First-principles data

compound, symmetry, method, energy of formation [eV/atom]
PdPt5Ge3 (palladium platinum germanide), No. 38, r2SCAN+SOC, -0.36